When a Ga atom (bonded to 4 O; 3.09 Å from the defect) at interstitial H (charge +1; as a hydroxyl; nearest metals Zn at 2.3 Å, Ga at 2.4 Å, Zn at 2.8 Å, In at 3.0 Å and Ga at 3.1 Å) in amorphous InGaZnO4 is calculated with LAK on r²SCAN geometries (remark: such values missed their lab check; a learned potential made the glass; the structure isn't a minimum in HSE06; includes a lasting rearrangement of the glass), the ⁷¹Ga quadrupole coupling constant (C_Q) is -5.5 MHz.
When a Ga atom (bonded to 4 O; 3.78 Å from the defect) at an O vacancy (charge 0; the missing O was bonded to 3 Ga; nearest metals Ga at 1.6 Å, Ga at 1.6 Å, Ga at 3.0 Å, Ga at 3.1 Å and Ga at 3.8 Å) in amorphous Ga2O3 is calculated with r2SCAN meta-GGA (remark: such values missed their lab check; a learned potential made the glass), the ⁷¹Ga quadrupole coupling constant (C_Q) is -14.3 MHz and the EFG asymmetry parameter η is 0.41.